First-principles data

* gaseous SiI(NMe2)3, name: tris(dimethylamino)iodosilane: ωB97M-V//ωB97X-D3(BJ) (remark: the ion is at best metastable) Si 3p component of the MO hosting the attached electron after geometry relaxation of the anion 32 %, I 5p component of the MO hosting the attached electron after geometry relaxation of the anion 21 %, Si 3s component of the MO hosting the attached electron after geometry relaxation of the anion 19 %, N 2p component of the MO hosting the attached electron after geometry relaxation of the anion 14 %, RMS orbital radius of the additional electron in the relaxed negative ion 2.3 Å
* gaseous SiHF2, name: difluorosilyl radical: ωB97M-V//ωB97X-D3(BJ) Si 3p component of the MO hosting the attached electron after geometry relaxation of the anion 47 %, Si 3s component of the MO hosting the attached electron after geometry relaxation of the anion 26 %, H 1s component of the MO hosting the attached electron after geometry relaxation of the anion 12 %, F 2p component of the MO hosting the attached electron after geometry relaxation of the anion 11 %, RMS orbital radius of the additional electron in the relaxed negative ion 1.7 Å
* gaseous SiH2(nBu), name: butyldihydridosilicon: ωB97M-V//ωB97X-D3(BJ) Si 3p component of the MO hosting the attached electron after geometry relaxation of the anion 71 %, Si 3s component of the MO hosting the attached electron after geometry relaxation of the anion 17 %, H 1s component of the MO hosting the attached electron after geometry relaxation of the anion 5 %, C 2p component of the MO hosting the attached electron after geometry relaxation of the anion 4 %, RMS orbital radius of the additional electron in the relaxed negative ion 1.9 Å
* gaseous SiCl2(OEt), name: dichloro(ethoxo)silicon: ωB97M-V//ωB97X-D3(BJ) Si 3p component of the MO hosting the attached electron after geometry relaxation of the anion 33 %, Si 3s component of the MO hosting the attached electron after geometry relaxation of the anion 33 %, Cl 3p component of the MO hosting the attached electron after geometry relaxation of the anion 27 %, RMS orbital radius of the additional electron in the relaxed negative ion 1.9 Å